crystal	space group	method	remark	top zone-centre optical mode [cm⁻¹]
TiTaP	Pmmn	MACE-MPA-0 (machine-learned potential)	doubtful: it relaxed to a cell whose proportions differ from the given one's by over 8%; without LO-TO splitting	347